Calculated properties

crystal	space group	theory	average volume per atom [Å³/atom]
GaCuGeSiAs₄	I-4, tetragonal	r2SCAN meta-GGA	21.6